{"compound": "orthorhombic CoSc2ZrO6", "space_group": "Ibca, #73", "method": "r2SCAN+U", "largest atomic moment [μB]": 2.60, "magnetisation [T]": 0.00, "lead of parallel spins over the best other order [meV per magnetic atom]": -2}
{"compound": "Ti3RuGa2Ge3", "space_group": "I4mm", "method": "DFT-r2SCAN", "magnetic moment [μB per atom]": 0.00}
{"compound": "SrCrSnAs2", "space_group": "I4mm", "method": "DFT-r2SCAN", "magnetic moment [μB per atom]": 0.00}
{"compound": "tetragonal NaSrP", "space_group": "P4/nmm, #129", "method": "the relaxation of a second structure type (r2SCAN)", "calculated change of the functional's gap to the half-Heusler form [eV]": 0.54, "change of volume to the half-Heusler form [%]": 13.6}
{"compound": "OsNbO4", "space_group": "P-421m", "method": "DFT-r2SCAN", "largest atomic moment [μB]": 0.23, "magnetisation [T]": 0.00, "size of the spin polarisation at Fermi level [%]": 0.00, "lead of parallel spins over the best other order [meV per magnetic atom]": -16}
{"compound": "orthorhombic NiGaO3", "space_group": "Pnma, #62", "method": "r2SCAN+U", "remark": "the magnetic order is undecided", "magnetic moment [μB per atom]": 0.07}
{"compound": "tetragonal Ba(O2)Cl", "space_group": "P-4m2, #115", "method": "DFT-r2SCAN", "lead of the best altermagnetic order over the best other [meV per magnetic atom]": -1.0}
{"compound": "monoclinic RuSiO6", "space_group": "Cm, #8", "method": "r2SCAN+rVV10", "formation energy [eV per atom]": -1.56}
{"compound": "orthorhombic Ti4O5N", "space_group": "I212121, #24", "method": "DFT-r2SCAN", "volume [Å³ per atom]": 10.6}
{"compound": "GeSe3", "space_group": "Pmn21", "method": "r2SCAN+rVV10", "magnetic moment [μB per atom]": 0.00}
{"compound": "AlTiN", "space_group": "R3m", "method": "DFT-r2SCAN", "remark": "the magnetic order is undecided", "magnetic moment [μB per atom]": 0.05}
{"compound": "NiAs2O6", "space_group": "P42/mnm", "method": "r2SCAN+U", "volume [Å³ per atom]": 9.4}